{"formula": "tetragonal Al3NiFe2", "sg": "P4/mmm, No. 123", "xc": "DFT-PBEsol", "density of states N(E) averaged over approximately EF ± 0.4 eV [states/eV per atom]": 0.799, "spin polarisation near the Fermi level [%]": -37.70, "maximum atom-resolved spin moment [μB]": 0.480}
{"formula": "(010) monoclinic Ge9C surface", "sg": "Cm, No. 8", "case": "thickness t = 5.8 Å", "xc": "PET-OMAD-S (machine-learned potential)", "surface energy per unit area [J/m2]": 1.0}
{"formula": "orthorhombic CdLaMg", "sg": "Cmcm, No. 63", "xc": "DFT-r2SCAN", "remark": "doubtful: the cell and its end members may not have kept one structure", "enthalpy of mixing ΔH_mix from the I4/mmm end members MgLa2 and MgCd2 [meV atom⁻¹]": -194.5}
{"formula": "tetragonal TiZrHf2O8", "sg": "P-42m, No. 111", "xc": "GW (G0W0 from r2SCAN)", "computed largest Eg near the Fermi energy [eV]": 5.590, "computed energy gap between occupied and unoccupied states [eV]": 5.590}
{"formula": "hexagonal Ca3Sr3As4P2", "sg": "P-62m, No. 189", "case": "silicon-for-phosphorus substitution (Si_{P}), 1 out of 6", "xc": "vdW-DF2", "remark": "doubtful", "total spin magnetic moment of the cell [μB]": 0.499, "maximum atom-resolved spin moment [μB]": 0.068}
{"formula": "MgPt6Al", "sg": "P4/mmm", "case": "neutral Pt vacancy (next to 4 Mg and 8 Pt), 32-atom cell", "xc": "mBEEF", "density of states N(E) averaged over approximately EF ± 0.4 eV [states/eV per atom]": 0.665}
{"formula": "rhombohedral Cu3LaS3", "sg": "R-3, No. 148", "xc": "DFT-HSE06", "unit-cell parameter a [Å]": 6.832, "c-axis lattice parameter [Å]": 19.93}
{"formula": "orthorhombic PtFeRuV", "sg": "Pmmm, No. 47", "case": "palladium-for-platinum substitution (Pd_{Pt}), 1 out of 8", "xc": "DFT-r2SCAN", "remark": "doubtful", "density of states N(E) averaged over approximately EF ± 0.4 eV [states/eV per atom]": 0.733, "spin polarisation near the Fermi level [%]": -45.22, "total spin magnetic moment of the cell [μB]": 20.11, "maximum atom-resolved spin moment [μB]": 3.153}